First-principles data

According to LAK ΔSCF on r2SCAN geometries, an In atom (neighbours O at 2.09, 2.16, 2.17, 2.24 and 2.33 Å; H at 1.88 Å; nearest metal Ga at 3.07 Å; 1.88 Å from the defect) at interstitial H (charge -1; as H on metal; nearest metals In at 1.9 Å, In at 1.9 Å, In at 2.9 Å, Zn at 3.3 Å and Ga at 3.4 Å) in amorphous indium gallium zinc oxide with an atomic ratio of In:Ga:Zn = 2:1:1 (remark: not checked against measurements; a learned potential made the glass; usually not the lowest form at this charge; without the cell's charged background, about 0.2 eV higher per unit of positive charge) has a ΔBE(In 3d) relative to the In mean in the defect-free film of -0.30 eV.